DFT results

crystal & system & theory & remark & result \\
\hline
vacant O site near the boundary between non-crystalline Al₂O₃ and non-crystalline InGa₃Zn₂O₈ & 1.7 Å into the amorphous InGa3Zn2O8 from interface 2, total charge 0, reaction: the O vacancy + H2 → 2 H on its cations & HSE06 + transition-state theory with a kT/h prefactor & one path at one site in one model; an end point may not be fully relaxed; not checked against measurements & log10 of the zero-point-energy-corrected forward reaction frequency in Hz (s⁻¹) at 125 °C -0.8; log10 of the zero-point-energy-corrected forward reaction frequency in Hz (s⁻¹) at 400 °C 5.1; log10(k_reverse [s⁻¹]) at 125 °C, incl. ZPE -2.3; log10(k_reverse [s⁻¹]) at 400 °C, incl. ZPE 4.2 \\
regular network Ga-O bond near the interface of a-InGa₃Zn₂O₈ with an a-HfO₂ overlayer & 2.2 Å into the amorphous InGa3Zn2O8 from interface 1, total charge 0, reaction: Ga-O + H2 → Ga-H + H-O & RPBE + transition-state theory with a kT/h prefactor & one path at one site in one model; the bonds that change differ from those named; not checked against measurements & log10 of the zero-point-energy-corrected forward reaction frequency in Hz (s⁻¹) at 125 °C -4.4; log10 of the zero-point-energy-corrected forward reaction frequency in Hz (s⁻¹) at 400 °C 2.9; log10(k_reverse [s⁻¹]) at 125 °C, incl. ZPE -1.9; log10(k_reverse [s⁻¹]) at 400 °C, incl. ZPE 4.4 \\
near-interface dangling-bond defect on a Si atom bonded to three O atoms, in SiO₂ on the polar (0001)/(000-1) surfaces of 4H-SiC & 4.6 Å into the amorphous SiO2 from interface 1, the Si face, (0001), of 4H-SiC against SiO2, total charge 0, reaction: Si• + H2O → Si-OH + H & r²SCAN + transition-state theory with a kT/h prefactor & one path at one site in one model; a higher saddle may be missing; more than one step, with one saddle converged; not checked against measurements & log10 of the zero-point-energy-corrected forward reaction frequency in Hz (s⁻¹) at 125 °C 5.5; log10 of the zero-point-energy-corrected forward reaction frequency in Hz (s⁻¹) at 400 °C 8.8; log10(k_reverse [s⁻¹]) at 125 °C, incl. ZPE -4.1; log10(k_reverse [s⁻¹]) at 400 °C, incl. ZPE 3.1 \\
a regular As-As bond near the interface of Al2O3 on As-terminated In0.5Ga0.5As(001) & 1.2 Å into the In0.5Ga0.5As from interface 1, the upper As-terminated (001) face of In0.5Ga0.5As against Al2O3, total charge 0, reaction: among the atoms of As-As + HF, a step that breaks As-As, Al-O and F-H and forms As-As, As-H, Al-F and Al-F & RPBE + transition-state theory with a kT/h prefactor & one path at one site in one model; a more direct path may be much lower; an end point may not be fully relaxed; the path dips below its start; not checked against measurements & log10 of the zero-point-energy-corrected forward reaction frequency in Hz (s⁻¹) at 125 °C 9.6; log10 of the zero-point-energy-corrected forward reaction frequency in Hz (s⁻¹) at 400 °C 11.2 \\